First-principles data

| Compound | System | Theory | Remark | Result |
|---|---|---|---|---|
| β-Si<sub>3</sub>N<sub>4</sub>(0001) terminated with 6.0 NH<sub>2</sub> and 6.0 NH groups per nm² | reaction N-H* + SiHCl3 → N-SiHCl2* + HCl (first ligand exchange), 1.50 nm² slab cell | rev-vdW-DF2//r2SCAN+rVV10 | not checked against measurements | adsorption energy before reaction (negative if bound) -0.51 eV |
| α-cristobalite SiO2(101) with 4.9 single silanols per nm² | reaction O-Ta(NMe2)4* + O3 → O-Ta(NMe2)3(NMeCH2-OOOH)* (oxidant's insertion; following O-H* + Ta(NMe2)5 → O-Ta(NMe2)4* + HNMe2; the grafted Ta is bonded to one O of the surface), 1.63 nm² cell | HSE06-D3(BJ)//r2SCAN+rVV10 | not checked against measurements; an electron probably moves on adsorption; the surface has already gained unpaired spins | adsorption energy before reaction (negative if bound) -1.34 eV |
| 2×1-reconstructed Si<sub>0.5</sub>Ge<sub>0.5</sub>(100) surface, one Cl per dimer atom | etch step Cl(g) → Cl (on its neighbour Si), with none of the surface's bonds parted (the first reaction of Cl• near the Si-Si back bond of (*Ge)(*GeCl)(*Si)SiCl), lateral cell area of 1.22 nm² | rev-vdW-DF2//r2SCAN+rVV10 | not checked against measurements; one random arrangement of the alloy; without the halogen atom's spin-orbit coupling | adsorption energy before reaction (negative if bound) -0.43 eV |
| hydroxylated α-Al<sub>2</sub>O<sub>3</sub>(0001) with 15.3 bridging OH per nm² | reaction O-AlMeCl* + H2O2 → O-AlCl(OMe)* + H2O (oxidant's insertion; following O-H* + AlMe2Cl → O-AlMeCl* + CH4; the grafted Al is bonded to one O and two OH of the surface), periodic cell with a 1.37 nm² cross section | HSE06-D3(BJ)//r2SCAN+rVV10 | not checked against measurements | adsorption energy before reaction (negative if bound) -0.69 eV; reaction energy (from the separated reactants to the separated products) -4.16 eV; reaction energy (from the separated reactants to the adsorbed products, before desorption) -4.75 eV; desorption energy of the gaseous product 0.59 eV |
| bare AlN(000-1)-2×2 surface with Al adatoms | reaction C3H8(g) → CH(CH3)2* + H* (dissociative adsorption; CH(CH3)2 goes to the Al adatom and H to the N rest atom) at an adatom and the nearest rest atom (bare Al and bare N), 1.00 nm² slab cell | ωB97M-V//r2SCAN+rVV10 | not checked against measurements | adsorption energy before reaction (negative if bound) -0.72 eV; reaction energy (from the separated reactants to the product) -2.45 eV |
| clean (001) facet of m-HfO<sub>2</sub> | etch step *HfF2 + HF(g) → *HfF2-F + H (on 1 O), where F is shared with Hf (HF splitting its H-F bond; once the site has reacted with 2 HF), lateral cell area of 1.06 nm² | ωB97M-V//r2SCAN+rVV10 | not checked against measurements; the surface is metastable, as it has a lower form | adsorption energy before reaction (negative if bound) -0.61 eV |
| Ge(111) with a full layer of F, one on each top Ge atom | etch step Br2(g) → Br (on a further Ge) + Br (on the site's own Ge), with the surface's Ge-Ge and Ge-Ge (the named bond) parted (the first reaction of Br2 near the Ge-Ge back bond of (*Ge)2GeF2; once the site has reacted with 1 F2), lateral cell area of 1.25 nm² | RPBE//r2SCAN+rVV10 | not checked against measurements; an adsorbed atom starts beneath the surface | adsorption energy before reaction (negative if bound) 0.26 eV; reaction energy (from the separated reactants to the product) -0.33 eV |
| H-terminated Si(100)-(2×1) (one H per dimer atom) | etch step (*Si)2(*SiH)Si• + CH3Cl(g) → (*Si)2(*SiH)SiCl + CH3(g) (the dangling bond taking Cl from CH3Cl), periodic slab with a lateral area of 1.18 nm² | HSE06-D3(BJ)//r2SCAN+rVV10 with a CCSD(T) cluster correction | not checked against measurements | adsorption energy before reaction (negative if bound) -0.26 eV; reaction energy (from the separated reactants to the separated products) -0.56 eV; reaction energy (from the separated reactants to the adsorbed products, before desorption) -0.62 eV; desorption energy of the gaseous product 0.06 eV |
| 4H-SiC(11-20) passivated with hydrogen except at the sites involved | reaction SiCl3CH3(g) → SiCl2CH3* + Cl* (dissociative adsorption; SiCl2CH3 goes to the C atom and Cl to the Si atom) at two bonded surface atoms (bare Si and bare C), periodic cell with a 1.07 nm² cross section | r2SCAN+rVV10 | not checked against measurements | adsorption energy before reaction (negative if bound) -0.65 eV; reaction energy (from the separated reactants to the product) -1.43 eV |
| amorphous Ta<sub>2</sub>O<sub>5</sub> surface bearing 4.7 OH groups per nm² | reaction O-Zr(C5H5)(NMe2)2* + H2O → O-Zr(C5H5)(NMe2)(OH)* + HNMe2 (co-reactant's ligand exchange; following O-H* + ZrCp(NMe2)3 → O-Zr(C5H5)(NMe2)2* + HNMe2; the grafted Zr is bonded to one O of the surface; one surface proton has also moved), 1.27 nm² slab cell | RPBE//r2SCAN+rVV10 | not checked against measurements; one patch of a glass that a learned potential made; the starting surface has a lower form | adsorption energy before reaction (negative if bound) 0.00 eV; reaction energy (from the separated reactants to the separated products, at the best site found) -0.81 eV |
| unpassivated clean AlSb(110) surface | reaction Al(CH3)3(g) → Al(CH3)2* + CH3* (dissociative adsorption; Al(CH3)2 goes to the Sb atom and CH3 to the Al atom) at two bonded surface atoms (bare Al and bare Sb), 1.61 nm² slab cell | rev-vdW-DF2//r2SCAN+rVV10 | not checked against measurements | adsorption energy before reaction (negative if bound) -0.97 eV; reaction energy (from the separated reactants to the product) -1.20 eV |
| hydroxylated bixbyite In<sub>2</sub>O<sub>3</sub>(111) with 3.4×10¹⁴ cm⁻² bridging OH groups | reaction O-H* + SnBr4 → O-SnBr3* + HBr (first ligand exchange), 1.78 nm² slab cell | ωB97M-V//r2SCAN+rVV10 | not checked against measurements | adsorption energy before reaction (negative if bound) -1.81 eV; reaction energy (from the separated reactants to the separated products) -0.04 eV; reaction energy (from the separated reactants to the separated products, at the best site found) -0.40 eV; reaction energy (from the separated reactants to the adsorbed products, before desorption) -0.44 eV; desorption energy of the gaseous product 0.40 eV |
| α-AlF3(01-12) at its sixfold site | ligand transfer F* + TiCl4 → Cl* + TiFCl3, which hands Cl to a top Al atom (originally bonded to 6 F; already with 2 Cl in place of as many F), 1.92 nm² cell | RPBE//r2SCAN+rVV10 | not checked against measurements | adsorption energy before reaction (negative if bound) 0.12 eV |